Relaxed structures from a DFT study of these cases:
- tris(cyclopentadienyl)lanthanum adsorbed on a full inhibitor layer of butanethiol (bound by BuSH → C4H9S* + ½ H2; 5.6 per nm²) on bare TiN(100)
- the reaction [C4H9S]* + LaCp3 → C5H5* + [C4H9S]La(C5H5)2 (LaCp3 = tris(cyclopentadienyl)lanthanum) at a full inhibitor layer of butanethiol (bound by BuSH → C4H9S* + ½ H2; 5.6 per nm²) on bare TiN(100)
- the reaction LaCp3 → C15H14La* + H* (by C-H scission, on the surface's metal atoms; LaCp3 = tris(cyclopentadienyl)lanthanum) at a full inhibitor layer of butanethiol (bound by BuSH → C4H9S* + ½ H2; 5.6 per nm²) on bare TiN(100)
- the reaction LaCp3 → La(C5H5)2* + C5H5* (LaCp3 = tris(cyclopentadienyl)lanthanum) at a full inhibitor layer of butanethiol (bound by BuSH → C4H9S* + ½ H2; 5.6 per nm²) on bare TiN(100)
- tris(cyclopentadienyl)lanthanum adsorbed on a full inhibitor layer of butanethiol (bound by BuSH → C4H9S* + ½ H2; 5.6 per nm²), less one molecule per cell, on bare TiN(100)
- the reaction [C4H9S]* + LaCp3 → C5H5* + [C4H9S]La(C5H5)2 (LaCp3 = tris(cyclopentadienyl)lanthanum) at a full inhibitor layer of butanethiol (bound by BuSH → C4H9S* + ½ H2; 5.6 per nm²), less one molecule per cell, on bare TiN(100)
- the reaction LaCp3 → C15H14La* + H* (by C-H scission, on the surface's metal atoms; LaCp3 = tris(cyclopentadienyl)lanthanum) at a full inhibitor layer of butanethiol (bound by BuSH → C4H9S* + ½ H2; 5.6 per nm²), less one molecule per cell, on bare TiN(100)
- the reaction LaCp3 → La(C5H5)2* + C5H5* (LaCp3 = tris(cyclopentadienyl)lanthanum) at a full inhibitor layer of butanethiol (bound by BuSH → C4H9S* + ½ H2; 5.6 per nm²), less one molecule per cell, on bare TiN(100)

They can include metastable forms and reference structures, such as a clean host or a free molecule. Learned potentials proposed many of the starting structures, and made any amorphous part.

A slab (C55H105LaN80S10Ti80), relaxed in r2SCAN+rVV10 with the first 80 atoms held:
331
Lattice="13.3585 0 0 0 13.3585 0 0 0 32.5" pbc="T T F"
N 0 0 6
N 6.679 0 6
Ti 4.676 0.668 6
Ti 11.355 0.668 6
N 2.672 1.336 6
N 9.351 1.336 6
Ti 0.668 2.004 6
Ti 7.347 2.004 6
N 5.343 2.672 6
N 12.023 2.672 6
Ti 3.34 3.34 6
Ti 10.019 3.34 6
N 1.336 4.008 6
N 8.015 4.008 6
Ti 6.011 4.676 6
Ti 12.691 4.676 6
N 4.008 5.343 6
N 10.687 5.343 6
Ti 2.004 6.011 6
Ti 8.683 6.011 6
N 0 6.679 6
N 6.679 6.679 6
Ti 4.676 7.347 6
Ti 11.355 7.347 6
N 2.672 8.015 6
N 9.351 8.015 6
Ti 0.668 8.683 6
Ti 7.347 8.683 6
N 5.343 9.351 6
N 12.023 9.351 6
Ti 3.34 10.019 6
Ti 10.019 10.019 6
N 1.336 10.687 6
N 8.015 10.687 6
Ti 6.011 11.355 6
Ti 12.691 11.355 6
N 4.008 12.023 6
N 10.687 12.023 6
Ti 2.004 12.691 6
Ti 8.683 12.691 6
Ti 0 0 8.112
Ti 6.679 0 8.112
N 4.676 0.668 8.112
N 11.355 0.668 8.112
Ti 2.672 1.336 8.112
Ti 9.351 1.336 8.112
N 0.668 2.004 8.112
N 7.347 2.004 8.112
Ti 5.343 2.672 8.112
Ti 12.023 2.672 8.112
N 3.34 3.34 8.112
N 10.019 3.34 8.112
Ti 1.336 4.008 8.112
Ti 8.015 4.008 8.112
N 6.011 4.676 8.112
N 12.691 4.676 8.112
Ti 4.008 5.343 8.112
Ti 10.687 5.343 8.112
N 2.004 6.011 8.112
N 8.683 6.011 8.112
Ti 0 6.679 8.112
Ti 6.679 6.679 8.112
N 4.676 7.347 8.112
N 11.355 7.347 8.112
Ti 2.672 8.015 8.112
Ti 9.351 8.015 8.112
N 0.668 8.683 8.112
N 7.347 8.683 8.112
Ti 5.343 9.351 8.112
Ti 12.023 9.351 8.112
N 3.34 10.019 8.112
N 10.019 10.019 8.112
Ti 1.336 10.687 8.112
Ti 8.015 10.687 8.112
N 6.011 11.355 8.112
N 12.691 11.355 8.112
Ti 4.008 12.023 8.112
Ti 10.687 12.023 8.112
N 2.004 12.691 8.112
N 8.683 12.691 8.112
Ti 4.662 0.661 10.236
Ti 11.367 0.674 10.223
Ti 0.655 1.996 10.236
Ti 7.359 2.01 10.223
Ti 3.351 3.345 10.224
Ti 10.006 3.333 10.236
Ti 5.998 4.669 10.236
Ti 12.703 4.681 10.223
Ti 1.991 6.004 10.236
Ti 8.695 6.017 10.224
Ti 11.341 7.34 10.236
Ti 4.687 7.353 10.224
Ti 0.68 8.689 10.224
Ti 7.334 8.676 10.236
Ti 3.326 10.012 10.236
Ti 10.031 10.025 10.223
Ti 12.677 11.348 10.236
Ti 6.023 11.36 10.223
Ti 2.016 12.696 10.224
Ti 8.67 12.684 10.235
N 6.673 0.008 10.265
N 2.666 1.344 10.266
N 9.355 1.326 10.268
N 5.347 2.662 10.268
N 12.017 2.68 10.265
N 1.34 3.997 10.269
N 8.009 4.016 10.266
N 10.691 5.333 10.269
N 4.001 5.352 10.266
N 6.683 6.669 10.269
N 13.352 6.687 10.266
N 2.675 8.005 10.269
N 9.345 8.023 10.266
N 12.027 9.341 10.268
N 5.337 9.359 10.266
N 1.33 10.695 10.266
N 8.019 10.677 10.268
N 4.011 12.013 10.269
N 10.681 12.031 10.266
N 0.004 13.348 10.268
N 4.608 0.636 12.293
N 11.414 0.698 12.257
N 0.602 1.972 12.294
N 7.407 2.035 12.254
N 9.953 3.309 12.295
N 3.398 3.37 12.258
N 5.943 4.644 12.292
N 12.749 4.705 12.256
N 1.936 5.979 12.293
N 8.743 6.041 12.256
N 11.286 7.315 12.291
N 4.734 7.377 12.258
N 0.727 8.713 12.258
N 7.279 8.651 12.293
N 3.272 9.987 12.293
N 10.078 10.049 12.255
N 12.622 11.323 12.291
N 6.07 11.385 12.257
N 2.063 12.72 12.259
N 8.615 12.659 12.291
Ti 6.671 0.023 12.373
Ti 9.366 1.314 12.37
Ti 2.663 1.359 12.374
Ti 5.358 2.649 12.37
Ti 12.015 2.693 12.374
Ti 1.35 3.984 12.37
Ti 8.007 4.031 12.374
Ti 10.703 5.318 12.369
Ti 3.999 5.367 12.375
Ti 6.694 6.656 12.371
Ti 13.35 6.702 12.374
Ti 2.686 7.992 12.371
Ti 9.342 8.039 12.373
Ti 12.037 9.328 12.37
Ti 5.335 9.374 12.375
Ti 1.327 10.71 12.374
Ti 8.029 10.665 12.371
Ti 4.023 12 12.371
Ti 10.677 12.046 12.373
Ti 0.015 13.335 12.37
S 10.267 0.085 14.511
S 6.274 1.423 14.507
S 2.266 2.748 14.519
S 11.627 4.076 14.518
S 7.601 5.424 14.51
S 3.596 6.76 14.515
S 12.936 8.089 14.511
S 8.938 9.44 14.509
S 4.931 10.768 14.514
S 0.914 12.097 14.514
H 10.746 7.28 15.138
H 12.086 11.275 15.129
H 4.097 0.61 15.168
H 0.09 1.935 15.187
H 9.456 3.242 15.171
H 5.421 4.606 15.161
H 1.424 5.922 15.16
H 6.762 8.62 15.166
H 2.752 9.951 15.164
H 8.079 12.646 15.157
C 5.055 0.755 15.68
C 1.053 2.066 15.693
C 10.408 3.403 15.69
C 6.374 4.762 15.679
C 2.373 6.087 15.683
C 11.697 7.42 15.664
C 7.717 8.773 15.681
C 3.706 10.101 15.683
C 13.034 11.421 15.661
C 9.035 12.782 15.676
H 1.41 1.072 15.973
H 10.774 2.422 16.002
H 6.736 3.779 15.991
H 2.744 5.109 15.998
H 12.048 6.43 15.963
H 8.079 7.789 15.986
H 4.065 9.117 15.99
H 0.03 10.433 15.962
H 9.383 11.791 15.973
H 5.413 13.125 15.98
H 9.807 5.28 16.533
H 5.74 6.623 16.541
H 1.782 7.969 16.527
H 11.08 9.276 16.544
H 7.118 10.642 16.549
H 3.12 11.978 16.542
H 12.435 13.286 16.537
H 8.448 1.29 16.556
H 4.475 2.625 16.558
H 0.468 3.916 16.614
C 8.878 0.337 16.882
C 4.899 1.67 16.884
C 0.911 2.961 16.915
C 10.225 4.33 16.881
C 6.21 5.691 16.873
C 2.184 7.013 16.875
C 11.527 8.332 16.87
C 7.549 9.693 16.881
C 3.536 11.023 16.881
C 12.847 12.327 16.868
H 9.87 0.562 17.291
H 5.891 1.89 17.297
H 1.908 3.184 17.314
H 11.208 4.558 17.314
H 7.203 5.957 17.251
H 3.161 7.222 17.326
H 12.516 8.573 17.276
H 8.539 9.922 17.295
H 4.523 11.241 17.306
H 0.469 12.536 17.311
H 8.36 3.47 17.517
H 0.285 6.202 17.477
H 1.66 10.2 17.534
H 10.958 11.505 17.485
H 3.033 0.847 17.564
H 12.418 2.116 17.62
H 4.397 4.818 17.643
H 9.686 7.46 17.563
H 5.692 8.844 17.559
H 7.019 12.859 17.571
C 1.259 6.419 17.932
C 11.942 11.705 17.924
C 4.029 1.057 17.973
C 0.066 2.314 18.007
C 9.327 3.735 17.959
C 5.402 5.069 18.006
C 10.676 7.701 17.967
C 6.681 9.076 17.971
C 2.644 10.424 17.963
C 8.014 13.08 17.976
H 12.347 10.73 18.213
H 4.445 0.086 18.262
H 0.49 1.338 18.263
H 9.763 2.792 18.311
H 5.865 4.119 18.294
H 1.662 5.451 18.254
H 11.122 6.744 18.257
H 7.114 8.116 18.271
H 3.061 9.463 18.282
H 8.44 12.115 18.269
H 8.639 5.604 18.822
H 0.674 8.298 18.849
H 11.396 0.2 18.925
H 6.088 10.93 18.94
H 2.07 12.304 18.884
H 7.448 1.58 18.955
H 3.483 2.916 18.965
H 4.789 6.909 18.99
H 10.067 9.541 18.951
H 12.878 4.14 19.071
C 9.113 4.672 19.139
C 1.073 7.324 19.142
C 7.882 0.609 19.207
C 3.906 1.937 19.208
C 5.301 5.973 19.228
C 10.527 8.582 19.2
C 6.532 9.965 19.199
C 2.482 11.334 19.173
C 11.79 12.568 19.169
C 13.32 3.16 19.27
H 10.062 4.937 19.611
H 6.294 6.231 19.605
H 8.859 0.795 19.662
H 4.886 2.113 19.661
H 0.963 3.329 19.689
H 2.021 7.499 19.657
H 11.5 8.794 19.652
H 7.503 10.164 19.66
H 3.443 11.52 19.66
H 12.754 12.705 19.664
H 8.481 4.219 19.905
H 0.381 6.883 19.864
H 1.813 10.898 19.919
H 11.112 12.106 19.891
H 7.246 0.144 19.965
H 3.268 1.474 19.963
H 12.683 2.651 20.003
H 4.756 5.492 20.042
H 9.906 8.099 19.958
H 5.896 9.495 19.952
H 2.389 5.205 20.392
H 1.152 0.49 20.576
H 10.611 3.169 21.162
H 11.668 5.65 21.263
C 2.411 5.029 21.458
C 1.006 0.619 21.64
H 3.793 3.293 21.644
H 12.167 0.323 21.885
C 11.029 3.65 22.035
C 3.156 4.024 22.118
C 11.581 4.957 22.089
H 1.097 6.641 22.248
C 13.131 0.525 22.329
H 3.072 0.993 22.377
C 1.738 5.792 22.435
La 0.448 3.261 22.528
C 2.019 0.878 22.586
C 11.074 3.105 23.331
C 11.959 5.211 23.421
C 2.937 4.164 23.503
H 10.721 2.126 23.617
C 0.029 0.731 23.7
C 2.056 5.252 23.7
H 12.401 6.124 23.793
C 1.415 0.959 23.859
C 11.668 4.06 24.188
H 3.376 3.554 24.279
H 12.656 0.709 24.494
H 1.71 5.625 24.654
H 1.927 1.127 24.795
H 11.825 3.948 25.252

A slab (C55H105LaN80S10Ti80), relaxed in r2SCAN+rVV10 with the first 80 atoms held:
331
Lattice="13.3585 0 0 0 13.3585 0 0 0 32.5" pbc="T T F"
N 0 0 6
N 6.679 0 6
Ti 4.676 0.668 6
Ti 11.355 0.668 6
N 2.672 1.336 6
N 9.351 1.336 6
Ti 0.668 2.004 6
Ti 7.347 2.004 6
N 5.343 2.672 6
N 12.023 2.672 6
Ti 3.34 3.34 6
Ti 10.019 3.34 6
N 1.336 4.008 6
N 8.015 4.008 6
Ti 6.011 4.676 6
Ti 12.691 4.676 6
N 4.008 5.343 6
N 10.687 5.343 6
Ti 2.004 6.011 6
Ti 8.683 6.011 6
N 0 6.679 6
N 6.679 6.679 6
Ti 4.676 7.347 6
Ti 11.355 7.347 6
N 2.672 8.015 6
N 9.351 8.015 6
Ti 0.668 8.683 6
Ti 7.347 8.683 6
N 5.343 9.351 6
N 12.023 9.351 6
Ti 3.34 10.019 6
Ti 10.019 10.019 6
N 1.336 10.687 6
N 8.015 10.687 6
Ti 6.011 11.355 6
Ti 12.691 11.355 6
N 4.008 12.023 6
N 10.687 12.023 6
Ti 2.004 12.691 6
Ti 8.683 12.691 6
Ti 0 0 8.112
Ti 6.679 0 8.112
N 4.676 0.668 8.112
N 11.355 0.668 8.112
Ti 2.672 1.336 8.112
Ti 9.351 1.336 8.112
N 0.668 2.004 8.112
N 7.347 2.004 8.112
Ti 5.343 2.672 8.112
Ti 12.023 2.672 8.112
N 3.34 3.34 8.112
N 10.019 3.34 8.112
Ti 1.336 4.008 8.112
Ti 8.015 4.008 8.112
N 6.011 4.676 8.112
N 12.691 4.676 8.112
Ti 4.008 5.343 8.112
Ti 10.687 5.343 8.112
N 2.004 6.011 8.112
N 8.683 6.011 8.112
Ti 0 6.679 8.112
Ti 6.679 6.679 8.112
N 4.676 7.347 8.112
N 11.355 7.347 8.112
Ti 2.672 8.015 8.112
Ti 9.351 8.015 8.112
N 0.668 8.683 8.112
N 7.347 8.683 8.112
Ti 5.343 9.351 8.112
Ti 12.023 9.351 8.112
N 3.34 10.019 8.112
N 10.019 10.019 8.112
Ti 1.336 10.687 8.112
Ti 8.015 10.687 8.112
N 6.011 11.355 8.112
N 12.691 11.355 8.112
Ti 4.008 12.023 8.112
Ti 10.687 12.023 8.112
N 2.004 12.691 8.112
N 8.683 12.691 8.112
Ti 4.662 0.661 10.236
Ti 11.366 0.673 10.225
Ti 0.655 1.997 10.236
Ti 7.358 2.01 10.224
Ti 3.35 3.345 10.226
Ti 10.006 3.333 10.235
Ti 5.998 4.669 10.236
Ti 12.702 4.681 10.225
Ti 1.991 6.005 10.236
Ti 8.694 6.017 10.225
Ti 11.342 7.341 10.236
Ti 4.686 7.353 10.225
Ti 0.679 8.689 10.226
Ti 7.334 8.677 10.236
Ti 3.327 10.012 10.236
Ti 10.03 10.025 10.225
Ti 12.678 11.348 10.236
Ti 6.022 11.36 10.225
Ti 2.015 12.696 10.226
Ti 8.67 12.684 10.235
N 6.673 0.008 10.266
N 2.666 1.343 10.267
N 9.354 1.327 10.268
N 5.346 2.663 10.269
N 12.017 2.679 10.266
N 1.339 3.998 10.269
N 8.009 4.016 10.266
N 10.69 5.334 10.268
N 4.001 5.351 10.267
N 6.682 6.67 10.268
N 13.353 6.687 10.266
N 2.675 8.006 10.269
N 9.345 8.023 10.266
N 12.026 9.342 10.268
N 5.337 9.359 10.267
N 1.33 10.694 10.267
N 8.018 10.678 10.268
N 4.011 12.014 10.269
N 10.681 12.031 10.266
N 0.003 13.349 10.269
N 4.608 0.637 12.293
N 11.413 0.697 12.26
N 0.602 1.972 12.294
N 7.407 2.035 12.257
N 9.953 3.309 12.294
N 3.397 3.369 12.262
N 5.944 4.644 12.292
N 12.749 4.705 12.259
N 1.937 5.98 12.294
N 8.742 6.042 12.258
N 11.287 7.316 12.291
N 4.734 7.377 12.26
N 0.726 8.713 12.262
N 7.279 8.651 12.293
N 3.272 9.988 12.293
N 10.078 10.049 12.258
N 12.623 11.323 12.292
N 6.07 11.385 12.259
N 2.062 12.72 12.262
N 8.615 12.659 12.292
Ti 6.671 0.023 12.374
Ti 9.365 1.315 12.37
Ti 2.663 1.359 12.376
Ti 5.357 2.65 12.37
Ti 12.015 2.693 12.375
Ti 1.35 3.985 12.371
Ti 8.007 4.031 12.376
Ti 10.702 5.319 12.369
Ti 3.999 5.366 12.376
Ti 6.693 6.657 12.371
Ti 13.349 6.702 12.376
Ti 2.685 7.992 12.371
Ti 9.342 8.039 12.375
Ti 12.037 9.328 12.37
Ti 5.334 9.374 12.376
Ti 1.327 10.71 12.376
Ti 8.028 10.665 12.371
Ti 4.021 12.001 12.372
Ti 10.677 12.046 12.375
Ti 0.014 13.335 12.371
S 10.265 0.083 14.515
S 6.272 1.423 14.511
S 2.259 2.749 14.525
S 11.621 4.076 14.52
S 7.602 5.425 14.513
S 3.598 6.76 14.519
S 12.933 8.088 14.516
S 8.936 9.44 14.512
S 4.93 10.77 14.517
S 0.914 12.099 14.519
H 10.742 7.285 15.146
H 12.086 11.283 15.143
H 4.092 0.62 15.174
H 0.079 1.947 15.196
H 9.446 3.254 15.173
H 5.419 4.625 15.176
H 1.425 5.931 15.171
H 6.756 8.632 15.174
H 2.749 9.961 15.175
H 8.074 12.654 15.167
C 5.052 0.758 15.684
C 1.043 2.074 15.7
C 10.4 3.405 15.69
C 6.378 4.765 15.687
C 2.377 6.091 15.69
C 11.695 7.42 15.67
C 7.714 8.776 15.686
C 3.706 10.105 15.69
C 13.036 11.424 15.67
C 9.033 12.782 15.682
H 1.394 1.078 15.982
H 10.76 2.419 15.995
H 6.732 3.777 15.988
H 2.744 5.11 16.003
H 12.043 6.429 15.967
H 8.072 7.789 15.987
H 4.063 9.118 15.993
H 0.031 10.434 15.968
H 9.377 11.789 15.976
H 5.406 13.127 15.982
H 9.821 5.283 16.547
H 1.802 7.977 16.537
H 8.467 1.295 16.568
H 4.491 2.635 16.563
H 0.475 3.932 16.615
H 5.786 6.633 16.563
H 11.092 9.28 16.554
H 7.135 10.649 16.561
H 3.136 11.983 16.556
H 12.456 13.292 16.554
C 8.883 0.335 16.891
C 4.9 1.673 16.889
C 0.902 2.971 16.922
C 10.227 4.325 16.888
C 6.233 5.687 16.887
C 2.193 7.016 16.884
C 11.527 8.33 16.878
C 7.555 9.693 16.89
C 3.544 11.024 16.891
C 12.855 12.326 16.881
H 9.877 0.545 17.306
H 5.892 1.878 17.311
H 1.898 3.181 17.33
H 11.211 4.536 17.324
H 7.231 5.926 17.272
H 3.171 7.214 17.34
H 12.516 8.559 17.291
H 8.545 9.908 17.308
H 4.532 11.232 17.319
H 0.477 12.521 17.332
H 3.015 0.877 17.55
H 8.342 3.503 17.517
H 0.283 6.223 17.472
H 1.658 10.221 17.539
H 10.95 11.529 17.48
H 12.389 2.16 17.613
H 4.395 4.856 17.643
H 9.67 7.483 17.558
H 5.684 8.869 17.557
H 7.01 12.883 17.568
C 1.257 6.428 17.933
C 11.934 11.709 17.928
C 4.011 1.069 17.968
C 0.037 2.339 18.007
C 9.319 3.731 17.959
C 5.405 5.076 18.012
C 10.663 7.704 17.967
C 6.676 9.081 17.974
C 2.646 10.428 17.969
C 8.006 13.085 17.979
H 12.322 10.725 18.209
H 4.409 0.091 18.257
H 0.441 1.355 18.267
H 9.731 2.77 18.287
H 5.841 4.111 18.293
H 1.648 5.455 18.254
H 11.092 6.737 18.252
H 7.092 8.112 18.267
H 3.05 9.459 18.28
H 8.416 12.111 18.268
H 11.427 0.208 18.942
H 8.703 5.604 18.87
H 0.687 8.31 18.856
H 2.101 12.309 18.908
H 7.467 1.587 18.969
H 3.499 2.938 18.96
H 4.838 6.923 19.012
H 10.088 9.549 18.964
H 6.112 10.938 18.957
H 12.884 4.18 19.063
C 1.072 7.33 19.146
C 7.883 0.607 19.216
C 3.892 1.947 19.206
C 9.142 4.647 19.161
C 5.324 5.971 19.242
C 10.525 8.577 19.208
C 6.537 9.963 19.208
C 2.497 11.329 19.188
C 11.789 12.561 19.18
C 13.297 3.19 19.27
H 10.102 4.862 19.635
H 6.323 6.198 19.625
H 8.86 0.774 19.678
H 4.869 2.094 19.676
H 0.94 3.334 19.699
H 2.019 7.491 19.67
H 11.5 8.763 19.668
H 7.51 10.14 19.675
H 3.461 11.495 19.676
H 12.748 12.664 19.692
H 3.229 1.498 19.948
H 8.494 4.199 19.918
H 0.37 6.893 19.862
H 1.821 10.897 19.93
H 11.086 12.112 19.887
H 7.235 0.148 19.967
H 12.639 2.7 19.998
H 9.888 8.102 19.958
H 5.89 9.498 19.956
H 4.764 5.497 20.05
H 2.403 5.192 20.371
H 1.104 0.519 20.552
H 10.581 3.131 21.275
H 11.628 5.62 21.258
C 2.427 5.029 21.44
C 0.986 0.641 21.621
H 3.806 3.294 21.644
H 12.152 0.351 21.919
C 11.026 3.643 22.117
C 3.171 4.031 22.11
C 11.572 4.954 22.109
H 1.119 6.654 22.213
C 13.128 0.548 22.339
H 3.072 1.001 22.308
C 1.758 5.806 22.409
C 2.024 0.889 22.542
La 0.46 3.28 22.53
C 11.115 3.143 23.428
C 11.991 5.256 23.419
C 2.955 4.187 23.495
C 0.061 0.743 23.705
C 2.077 5.281 23.68
H 12.439 6.182 23.744
C 1.452 0.964 23.83
H 10.774 2.174 23.76
C 11.73 4.129 24.232
H 3.397 3.587 24.277
H 12.709 0.716 24.518
H 1.733 5.666 24.63
H 1.99 1.123 24.755
H 11.922 4.056 25.295
